First-principles data

## YSbO₄ (P2/c)
HSE06 results
net moment: 0.00 μB/atom

## ReAlSi (Fmm2)
r2SCAN results
net moment: 0.00 μB/atom

## Al₄SiC₄ (I4/m)
r2SCAN results
net moment: 0.00 μB/atom

## Cd₂SbBF₄ (P2₁2₁2₁)
r2SCAN+rVV10 results
net moment: 0.00 μB/atom

## TiSe3 (Pmmn)
r2SCAN+rVV10 results
net moment: 0.00 μB/atom

## CsTaB2O6 (Amm2)
PBEsol results
net moment: 0.00 μB/atom

## Tl₂CdAs₂Te₅ (R3m)
r2SCANh results
net moment: 0.00 μB/atom

## SrO2 (Immm)
r2SCAN+rVV10 results
net moment: 0.00 μB/atom

## TaH₃As₂O₉ (C2)
r2SCAN results
net moment: 0.00 μB/atom

## BiMg2O2(PO4) (Cmcm)
HSE06 results
net moment: 0.00 μB/atom

## SrPtIn₄ (Cmcm)
r2SCAN results
net moment: 0.00 μB/atom

## LiLaO2 (P4/mmm)
r2SCAN+U results
net moment: 0.00 μB/atom

## Y₅Ir₂Bi (I4/mcm)
r2SCAN results
net moment: 0.00 μB/atom

## CuCrF4 (Cmmm)
r2SCAN+U results
net moment: 0.50 μB/atom

## beta-silver telluride (P2₁/c)
r2SCAN+rVV10 results
net moment: 0.00 μB/atom

## Li₃Mg₃GaPb₂ (P6̄2m)
r2SCAN results
net moment: 0.00 μB/atom